Computed values

Within DFT (PBEsol), the open step along [11-2] on the (111) surface of NiSi2 (fluorite structure, unreconstructed, terrace ending in a whole Si-Ni-Si layer, one layer high, from the vicinal (375) surface with terraces 9.5 Å wide, second lowest-energy edge termination in PBEsol at midway chemical potentials, whose least coordinated atom is Si with 5 neighbours, stoichiometric) is found to have a relaxation-induced lowering of the step energy E_step per repeat unit along the edge of 363 meV, a number of extra broken bonds per step period relative to the terraces (2.80 Å cutoff) of 4, a unit cell length along the step edge of 6.60 angstrom and a step height of 3.11 angstrom.

Within DFT (PBEsol), the [001]-oriented step edge on the (110) face of Ir in Fm-3m (no reconstruction, monolayer-high, from the (650) vicinal surface with 14.9 Å wide terraces) is found to have a relaxation-induced lowering of the step energy E_step per repeat unit along the edge of 69 meV, a number of extra broken bonds per step period relative to the terraces (3.25 Å cutoff) of 1, a unit cell length along the step edge of 3.84 angstrom and a step height of 1.36 angstrom.